Calculated properties

S-for-Ru substitution at the metastable form of the commensurate interface of RuAl(110) with O-terminated low-quartz SiO₂(0001), substituting for Ru 0.9 Å from the interface plane, one solute atom per 1.26 nm², matched at 10:6 surface cells, rotated by 0°, SiO₂ strained by 1.1% and -1%
functional: r2SCAN
remark: not checked against measurements; an idealized interface, with no sites tried inside the SiO2; the partner has distorted; the clean interface may be only metastable; the host has moments that may be an artifact; the interface was relaxed in a higher electronic state; it has split into two defects; the solute relaxes over 1 Å off that site
ΔE_seg from a substitutional site in bulk RuAl (negative = attractive): -4.49 eV

substitutional Mg on the Al site at the Σ3 (111)[11̄0] symmetric tilt grain boundary of CsCl-type RuAl, Γ = 1/0.62 atoms/nm²
functional: PBEsol
remark: not checked against measurements
minimum segregation energy over all sites, relative to a substitutional site in bulk RuAl (negative if bound): -1.00 eV

Al substituting for Ru at the coincidence interface of RuAl(110) with Ti-terminated TiN(111), one antisite atom per 1.64 nm², matched at 13:21 surface cells, rotated by 11.3°, TiN strained by 1.7% and -1.2%
functional: RPBE
remark: not checked against measurements; an idealized interface, with no sites tried inside the TiN
minimum segregation energy over all sites, relative to a substitutional site in bulk RuAl (negative if bound): -0.08 eV

substitutional P on Ru sites at the RuAl(110)/3C-SiC(111) interface (Si-terminated SiC), substituting on the most compressed Ru site, one solute atom per 1.64 nm², matched at 13:20 surface cells, rotated by 16.1°, SiC strained by 0.8% and -1.3%
functional: r2SCAN
remark: not checked against measurements; an idealized interface, with no sites tried inside the SiC; the host has moments that may be an artifact
ΔE_seg from a substitutional site in bulk RuAl (negative = attractive): 0.03 eV